Simulation summary

P42/nmc-phase Hf₀.₅Zr₀.₅O₂ whose cation sites are 6.25% Al and whose anion sites are 3.12% F, stress-free, one quasi-random Hf15Zr15Al2O62F2 cell | r2SCAN+rVV10 | mass density ρ 8.023 g/cm³ | effective polar-mode frequency 204 cm-1
wurtzite GaN (space group P63mc), P on N's site next to P on N's site, charge +1, spin 1/2, about Cs symmetry, nucleus: Ga with 3 N at 1.92 to 1.93 Å and 1 P at 2.24 Å, 2.24 Å from the atom with the most spin, mean of 2 alike | r2SCAN on HSE06 geometries (remark: this charge is never the stable one; the isotropic part lacks core polarization; in a test radical the isotropic part was over 25% off the all-electron value) | isotropic hyperfine parameter a(⁶⁹Ga) -27.1 MHz | ⁶⁹Ga anisotropic hyperfine parameter b (A∥ = a + 2b) -1.50 MHz
the aqueous cleavage of the Zr-O bond of Zr(OH)2F-OZr(OH)3 (a cluster model of ZrO2) by H3PO4, 3 further explicit waters, etchant at 1 mol/L, a path on which the metal first binds the new group | LC-ωPBE-D3(BJ)/SMD//B3LYP-D4 (remark: this method missed its lab check; the metal has fewer neighbors than in many solids, so may react far more easily than its film; the metal may hold too few waters; ωB97M-V's barriers on metals are below measured ones; forms with a further bridge, which can be much lower, were left out) | ΔG‡ at 25 °C (maximum rise in G from the reactants or any prior on- or off-path minimum) 47.6 kJ mol⁻¹ | log10 of the Eyring rate constant per bond (s⁻¹) at 25 °C and 1 M etchant 4.4
layered hexagonal ZnO alloyed with Li and Sc (8.33% and 8.33% of the cation sublattice, respectively), flat layers imposed, stress-free, one quasi-random Zn40Li4Sc4O48 cell | HSE06 on r2SCAN+rVV10 geometries (remark: not checked against measurements) | relative energy (wurtzite phase = 0) 65.9 meV per formula unit